First-principles data

crystal & symmetry & system & functional & remark & result \\
\hline
Cs2NaUCl6 & Fm-3m & - & HISS & - & magnetic moment 0.3 μB/atom \\
LaRbSiC$_{4}$N$_{8}$ & I$\bar{4}$ & neutral V$_{N}$ defect (2-fold site), 30-atom host supercell & LDA & - & total spin moment m$_{s}$ of the cell 1 μ_B; maximum spin magnetic moment on a single atom 0.578 μ_B \\
Ag2CuAl2 & R3m & (11-20) surface, 4.3 Å film & HSE06 & doubtful: it includes the strain energy of another functional's geometry & surface formation energy 1.0 J m-2 \\
C54 titanium disilicide & - & Bi$_{Ti}$ defect, site fraction 1/12 & r²SCAN & - & lattice parameter a 4.794 Å; cell length b 8.374 Å; length of lattice vector c 8.702 Å; ⟨d$_{NN}$⟩ (dopant site, 10-fold coordination) 2.932 Å; relative change in volume per atom 4.294 % \\